DFT results

formula  system  theory  remark  result
atomic H adsorbed on Ir(211) precovered with 7.3 CO per nm²  1.09 nm² cell  RPBE//rev-vdW-DF2  the same calculation in rev-vdW-DF2 missed its lab check on clean surfaces; the layer rearranges into a lower form than its reference  formation energy E_f with respect to gaseous H2 -0.32 eV; ΔΔE_ads vs. clean surface (positive = weaker binding) 0.32 eV
oxygen vacancy near the SiO2/Si(110) interface  2.6 Å into the a-SiO2 layer from interface 2, bonded to 2 Si, EF at EV(Si), reference: O2 molecules  DFT-HSE06  one site in one model; its rebonding leaves an atom further out short of a bond; not checked against measurements  formation energy of the +2 charge state 5.89 eV
interstitial oxygen near the interfaces of SiO2 with the two polar faces of 4H-SiC (model 3)  1.0 Å into the amorphous SiO2 from interface 1, the Si face, (0001), of 4H-SiC against SiO2, bonded to 2 Si at charge 0, bonded to 2 Si at charge -2, Fermi level at the VBM of 4H-SiC, against O2 molecules  DFT-r2SCAN  one site in one model; the defect moves or rebonds away from this site; not checked against measurements  formation energy of the 0 charge state -3.64 eV; formation energy of the -2 charge state 2.61 eV
adsorbed CH3CH2O on Ru(0001) bearing 1.3 preadsorbed 1,5-cyclooctadiene (cod) molecules per nm²  1.59 nm² cell, cod: 1,5-cyclooctadiene  rev-vdW-DF2  this method missed its lab check on clean surfaces  formation energy (gas-phase references: CH4, H2O, H2) 0.88 eV